Al2O3 on Al0.25Ga0.75N(0001), Al atom (bonded to 3 O at 1.78 to 1.88 Å and 1 N at 1.89 Å; 3.5 Å from the defect's centre; 0.9 Å into the amorphous Al2O3 from the interface at the N face (000-1) of Al0.25Ga0.75N) at an O vacancy (charge +2; 2.9 Å into the amorphous Al2O3 from the interface at the N face (000-1) of Al0.25Ga0.75N) in a stack / HSE (remark: one small model of the interface; the glass has partly ordered; includes a wider rearrangement of the stack; atoms move off their sites) / intrinsic-atomic-orbital (IAO) charge of Al (ground state): 1.26 e
Al2O3 on Ga-terminated GaAs(001), Al atom (bonded to 4 O at 1.75 to 1.81 Å; 1.0 Å into the amorphous Al2O3 from the interface) in a stack / HSE (remark: one small model of the interface) / intrinsic-atomic-orbital (IAO) charge of Al (ground state): 1.33 e